DFT results

At the GGA-PBEsol level, a neutral Cd interstitial in MgCd2Se3 (Cm) (24-atom cell) (remark: doubtful: it relaxed to a cell whose proportions differ from the given one's by over 8%) shows a computed widest gap near the Fermi level of 0.421 eV and a computed gap between filled and empty levels of 0.000 eV. According to GGA-PBEsol, the W_Ti defect in Ti₂Si₃ (No. 194) (1-in-16 replacement) has a substitution energy of 1.2 eV. According to GGA-PBEsol, Cd₂Mg₂S₃Se(010) surface (No. 8) (film 10.3 angstroms in thickness) has an ionization energy of 6.1 eV. According to r2SCAN meta-GGA, OsK₂RbO₄(100) surface (No. 119) (film 9.5 angstroms in thickness) has a largest spin moment on one atom of 0.558 μB. According to r2SCAN+SOC, AuIrTi₄(110) surface (No. 123) (film 6.4 angstroms in thickness) has a work function of 4.0 eV. According to OFR2, the Ni_Bi defect (next to 3 S) in sulphotsumoite (Bi₃Te₂S) (1-in-18 replacement) (remark: doubtful: the moment doesn't fit the electron count, so bands are partly filled on this k-mesh) has a net spin moment of the cell of 1.222 μB and a largest spin moment on one atom of 1.234 μB. According to HSE06 hybrid DFT, the Ge_Si defect in NiIr₃Si₂ (No. 115) (1-in-8 replacement) has a density of states within about 0.4 eV of the Fermi level of 0.403 states/eV per atom. At the PET-OMat-S (machine-learned potential) level, InAu₂Th(110) surface (No. 225) (film 12.5 angstroms in thickness) shows a surface energy of 0.9 J/m². According to HSE06 hybrid DFT, a neutral Y vacancy in YAuSi (P63mc) (24-atom cell, from the pure elements) (remark: doubtful: it includes the strain energy of another functional's geometry) has a formation energy of 4.4 eV. According to SOGGA, Cr substituting for Ti (12-fold site) in Ti5Te4 (I4/m) (1 in 15) has a density of states within about 0.4 eV of the Fermi level of 0.863 states/eV per atom. According to HSE06 hybrid DFT, IrScBaO₆(11-20) surface (No. 149) (film 8.0 angstroms in thickness) (remark: doubtful: it includes the strain energy of another functional's geometry) has a surface energy of 0.5 J/m². According to mBEEF, Ti₂CaN₃(010) surface (No. 71) (film 4.1 angstroms in thickness) has a work function of 2.3 eV.